We ran TASK on Al2SiO5/GaN(0001) interface with a nearby nitrogen vacancy (0.8 Å into the GaN from interface 2, the N face, (000-1), of GaN against Al2SiO5) (remark: one site in one model; one charge is only metastable; the same calculation in HSE06 missed its lab check) and found that its Fermi level position above the GaN VBM where the stable charge state changes between -1 and -2 is 3.87 eV and its Fermi level position above the GaN VBM where the stable charge state changes between -2 and -3 is 4.11 eV.

When the Ga vacancy-H complex in the near-interface region of SiO2 on polar faces of GaN (3.3 Å into the GaN from interface 1, the Ga face, (0001), of GaN against SiO2) is calculated with DFT-HSE06 (remark: one site in one model; the defect moves or rebonds away from this site; an unsure charge correction; this method missed its lab check), the Fermi level position above the GaN VBM where the stable charge state changes between +4 and 0 is 0.45 eV.

When C on Ga's site with added H near the interface of Al2O3 on GaN(0001) (1.3 Å into the GaN from interface 1, the Ga face, (0001), of GaN against Al2O3) is calculated with DFT-r2SCAN (remark: one site in one model; a metastable level in HSE06; the passivant doesn't stay bonded at the defect; its depth differs with its charge; the same calculation in HSE06 missed its lab check), the Fermi level position above the GaN VBM where the stable charge state changes between +2 and +1 is 1.75 eV.

When Ge_Ga near the Si3N4/GaN polar-face interfaces (3.2 Å into the GaN from interface 1, the Ga face, (0001), of GaN against Si3N4) is calculated with HISS (remark: one site in one model; a metastable level in HSE06; the same calculation in HSE06 missed its lab check), the Fermi level position above the GaN VBM where the stable charge state changes between 0 and -1 is 3.56 eV.